Calculated properties

GdV (P4/nmm, no. 129)
functional: DFT-r2SCAN
volume per atom: 23.7 Å3/atom

CuMg9O10 (C2/m, no. 12)
functional: r2SCAN+U
volume per atom: 9.3 Å3/atom

ZrSi2O6 (C2/c, no. 15)
functional: DFT-r2SCAN
net spin moment: 0.00 μB per atom

Ti3O5 (P-1)
functional: r2SCAN+U
remark: the magnetic order is undecided
max. atomic moment: 0.66 μB
saturation magnetization: 0.13 T
energy advantage of parallel spin alignment over the best alternative arrangement: -9.3 meV per magnetic atom